Task: estimate the HSE06 on r2SCAN geometries result for Sr interstitial in a-AlN (charge state +2, averaged over cells) (remark: not checked against measurements; a learned potential made the glass; a lower path may be missing).
Answer: barrier to migrate 10 Å from its lowest site 4.25 eV

Q: What does PBEsol on HSE06 geometries give for the Ir(Zr) defect in m-zirconia (charge +1, spin 1, about C1 symmetry, nucleus: Zr with 7 O at 2.02 to 2.37 Å, 3.43 Å from the atom with the most spin) (remark: hardly checked against measurements for such a metal; the ground state is unsure; the isotropic part is numerically unsure by about 3 MHz; the isotropic part lacks core polarization)?
A: The isotropic ⁹¹Zr hyperfine coupling a is -6.03 MHz.

Q: What does rev-vdW-DF2 give for Ru(CH3NC(CH3)NCH2)(Me-amd) adsorbed on Al/Ru-terminated RuAl(110) (Me-amd: N,N'-dimethylacetamidinate)?
A: The shortest bond from adsorbate Ru to surface Al is 2.29 Å, the shortest bond from adsorbate Ru to surface Ru is 2.94 Å, the shortest bond from adsorbate C to surface Ru is 2.18 Å, the shortest bond from adsorbate N to surface Ru is 2.07 Å, the longest Ru-N bond length within the adsorbate is 2.10 Å and the longest C-N bond length within the adsorbate is 1.47 Å.

Task: estimate the RPBE at r2SCAN's lattice result for the (Al(La) + Al(La)) complex in A-lanthanum oxide (charge 0, Ci but nearly C2h symmetry, local vibrational mode: the 2nd highest of 7) (remark: its lab check passed, but had no case like this).
Answer: harmonic wavenumber 705 cm-1

Task: estimate the ωB97M-V/SMD//B3LYP-D4 result for the aqueous oxidation of the Si-Ge bond of SiH-Ge at a corner of a ten-atom cage cut from silicon and capped with H, as on a (111) face, with Si elsewhere (a cluster model of SiGe) by peracetic acid (+3 explicit H2O, 1 M etchant, 1-step oxidation) (remark: this method missed its lab check; ωB97M-V's barriers for Ge and SiGe are far above those from measured etch rates).
Answer: Gibbs energy barrier at 25 °C (largest rise from the reactants or any minimum reached first) 120.3 kJ/mol, log10 of the Eyring rate per bond in s⁻¹ (25 °C, 1 mol/L of etchant) -8.3 and log10 of the second-order Eyring rate constant per bond in L mol⁻¹ s⁻¹ (25 °C, dilute limit) -8.3

Task: estimate the r2SCAN result for the (111) surface plane of ZrC (zirconium carbide) in Fm-3m (16.3 Å slab, stepped termination, surface cell 6.66 × 6.66 Å with a 60° angle, C atom 0.02 Å below the topmost atom) (remark: may depend on the slab's thickness; r2SCAN probably overstates the clean faces' magnetism; the clean faces are a reconstruction, which may need heat to form).
Answer: Bader charge -1.00 e

Task: estimate the vdW-DF2 result for CoCp2 adsorbed on bare Mo(110) (adsorbed without dissociation, 0.89/nm²) (remark: the same calculation in r2SCAN+rVV10 missed its lab check; partly dissociated, with a bond stretched by over 18%).
Answer: adsorption energy (negative if bound) -2.53 eV

Task: estimate the optB88-vdW//rev-vdW-DF2 result for the reaction Ti(N(CH3)2)Cl2* → TiCl2* + N(CH3)2* on Si-terminated C49-TiSi2(021) (axes a < c < b) (remark: the same calculation in rev-vdW-DF2 missed its lab check).
Answer: activation barrier from the adsorbed reactant 0.23 eV

Q: What does detailed balance with unit sticking on r2SCAN+rVV10//rev-vdW-DF2 give for SiH3N(CH3)2 on a ScSi(010) surface terminated by both Sc and Si atoms (indexed with c < a < b) (remark: the same calculation in rev-vdW-DF2 missed its lab check on binding energies; some starts fell apart, so it may be short-lived)?
A: The log10 of the desorption rate constant in s⁻¹ (200 °C) is -0.7, the log10 of the desorption rate constant in s⁻¹ (300 °C) is 2.6 and the log10 of the desorption rate constant in s⁻¹ (400 °C) is 5.0.

Task: estimate the rev-vdW-DF2 result for an ordered monolayer of the thiol C8H18S (R-SH → RS* + ½ H2, R = octyl) on bare NiAl(110) surface (coverage 4.33 molecules nm⁻², 1 per surface cell) (remark: this kind of calculation missed its lab check).
Answer: monolayer thickness (from the uncoated surface's top atom to the molecules', not counting H) 9.1 Å

Q: What does RPBE + harmonic transition-state theory on rescaled r2SCAN geometries and vibrations give for F migration by the interstitial mechanism in VN in P-6m2 (on the way F takes a site of N and pushes that atom out, in the fastest direction, nearly isotropic, under 1 bar each of HF and H2, as if the solution stayed dilute and no compound formed) (remark: not checked against measurements; a lower path may have been missed)?
A: The log10 of the permeability in atoms/(m s) (100 °C) is -99.8, the log10 of the permeability in atoms/(m s) (400 °C) is -47.4 and the log10 of the permeability in atoms/(m s) (800 °C) is -23.0.

Task: estimate the HSE06//r2SCAN+rVV10 result for a single Pd adatom on Si(100)-(2×1), with one H on each dimer atom (remark: the same calculation in r2SCAN+rVV10 missed its lab check on barriers; the adatom is metastable, as it's lower once it enters or rearranges the surface).
Answer: hopping diffusion barrier in the easiest direction 0.492 eV and hopping diffusion barrier in the second easiest direction 0.525 eV

Q: What does r2SCAN give for interstitial Pd diffusion in bixbyite yttrium oxide (path: the lowest for long-range travel, charge +2) (remark: a change of spin could lower the barrier; not checked against measurements)?
A: The migration barrier is 1.89 eV and the migration volume (positive if pressure raises the barrier) is 3.8 Å³.

Q: What does r2SCAN give for substitutionally Br-doped w-CdSe (P6₃mc), Br_Se at 2.78% site fraction of the Se sublattice, 4.9×10²⁰ cm⁻³ (ordered doping with neutral centers, lattice parameters constrained to undoped r2SCAN+rVV10 values, excluding spin-orbit coupling) (remark: the same calculation in HSE06 missed its lab check)?
A: The rise of the absorption edge (undoped host with as many electrons in rigid bands) is 1.240 eV, the optical effective mass (undoped host with as many electrons in rigid bands) is 0.333 m_e and the unscreened plasma energy (undoped host with as many electrons in rigid bands) is 1.42 eV.

Q: What does r2SCAN give for zinc substituting for hafnium near the interface of amorphous HfO2 on amorphous InGaZn4O7 (1.7 Å deep in the a-HfO2 layer measured from interface 1, bonded to 7 O) (remark: one site in one model; shallow levels aren't counted; includes a wider rearrangement of the stack)?
A: The stable charge with the Fermi level at the VBM of amorphous InGaZn4O7 is -1 e and the stable charge with the Fermi level at the CBM of amorphous InGaZn4O7 is -2 e.

Task: estimate the HSE06 result for the Ti(i) defect in cubic gallium arsenide (charge +2, spin 1, about C3v symmetry, nucleus: Ga with 4 As at 2.36 to 2.53 Å and 1 Ti at 2.71 Å, 2.71 Å from the atom with the most spin) (remark: the isotropic part lacks core polarization).
Answer: isotropic ⁶⁹Ga hyperfine coupling a -11.8 MHz and axial ⁶⁹Ga hyperfine coupling b (A∥ = a + 2b) 0.19 MHz

Q: What does LAK on r2SCAN geometries give for a Zn atom (neighbours O at 1.94, 1.96 and 2.02 Å; H at 1.69 Å; nearest metal Ga at 3.08 Å; 1.69 Å from the defect) at an O vacancy holding one H (charge 0; as H on metal; the missing O was bonded to 1 In, 1 Ga and 1 Zn; nearest metals Ga at 1.9 Å, Zn at 2.0 Å, In at 2.1 Å, In at 3.2 Å and In at 3.2 Å) in amorphous In-Ga-Zn oxide (In:Ga:Zn = 2:3:1) (remark: a learned potential made the glass; it may ionize in a larger cell; this form is never the stable one in HSE06)?
A: The net s spin on the atom (in its PAW sphere) is 0.011 electrons, the net p spin on the atom (in its PAW sphere) is 0.010 electrons and the net d spin on the atom (in its PAW sphere) is 0.003 electrons.

Q: What does BEEF-vdW on rev-vdW-DF2 geometries give for an ordered monolayer of the carboxylic acid C9H18O2 (R-COOH → RCOO* + ½ H2, R = octyl) on Pt(111) (clean surface) (remark: this kind of calculation missed its lab check)?
A: The packing density with the lowest energy per molecule (out of 3.75, 4.28 and 5) is 4.28 molecules/nm².

Q: What does HSE06 give for V_N near the Al0.5Ga0.5N/GaN(0001) interface, with the Al0.5Ga0.5N pseudomorphic (d = 0.9 Å from interface 2 into GaN, (000-1) N-face of GaN abutting Al0.5Ga0.5N, NN: 1 Al + 3 Ga) (remark: one site in one model)?
A: The net spin moment (charge state 0) is 1 μB, the shortest distance across the vacancy, Ga-Ga (charge state 0) is 2.90 Å and the largest Hirshfeld spin of one atom, on Ga (charge state 0) is 0.20 μB.

Task: estimate the r2SCAN result for O on P's site next to O on P's site in zinc-blende GaP in F-43m (charge +2, C2v symmetry, local vibrational mode: the 6th highest of 6 found about its light atoms, shared by the defect's O and O, in a phonon gap) (remark: its lab check passed, but had no case like this).
Answer: isotope shift of the harmonic wavenumber (¹⁸O in place of ¹⁶O at both of the defect's O) -8.7 cm-1

Q: What does ωB97M-V//ωB97X-D3(BJ) give for the protonolysis reaction Ta(CH3)2Cl3(g) + HCl(g) → Ta(CH3)Cl4(g) + CH4(g) (remark: this method missed its lab check on activation energies)?
A: The activation enthalpy at 298 K (from separated reactants, singlet path) is 31.6 kJ/mol.

Q: What does HSE06 give for C on O's site next to Sr on Hf's site in HfZrO4 in Pc (an ordered alloy, in its lowest form at each charge) (remark: the supercell may bias an open shell's anisotropy; its two charges lie on unlike sites or axes; not checked against measurements)?
A: The transition level above the valence band top at a hydrostatic volume change of -1.5% (0/-1) is 3.389 eV, the transition level above the valence band top at a hydrostatic volume change of +1.5% (0/-1) is 3.433 eV, the transition level above the valence band top at -2% biaxial strain in the (001) plane (0/-1) is 3.128 eV, the transition level above the valence band top at -1% strain under uniaxial stress along [100] (0/-1) is 3.456 eV and the transition level above the valence band top at +1% strain under uniaxial stress along [100] (0/-1) is 3.367 eV.

Task: estimate the r2SCAN result for a Zn atom (bonded to 4 O; 3.24 Å from the defect) at an O vacancy holding one H (charge +1; as H on metal; the missing O was bonded to 2 In and 2 Zn; nearest metals Zn at 1.9 Å, In at 2.2 Å, In at 2.4 Å, Zn at 2.7 Å and Zn at 3.6 Å) in amorphous ternary oxide containing indium and zinc in a mole ratio of 1 to 5 (remark: not checked against measurements; a learned potential made the glass; without the cell's charged background, about 0.2 eV higher per unit of positive charge; with the core hole its sign may differ).
Answer: initial-state Zn 1s binding-energy shift (relative to its element's mean in the defect-free film) 0.21 eV and initial-state Zn 1s binding-energy shift (relative to the same atom without the defect) -0.02 eV

Task: estimate the optB86b-vdW on r2SCAN geometries result for Pd diffusion by exchange with a vacancy in Mo2C (dimolybdenum carbide) in Pbcn (on the Mo site, paired with a V_Mo, axes a < c < b, rich limits from the pure elements or spontaneous vacancy formation, competing phases ignored) (remark: the same calculation in r2SCAN missed its lab check; diffusion in real samples may be far faster).
Answer: activation energy of diffusion with equilibrium vacancies (Mo-rich) 5.19 eV and activation energy of diffusion with equilibrium vacancies (C-rich) 4.91 eV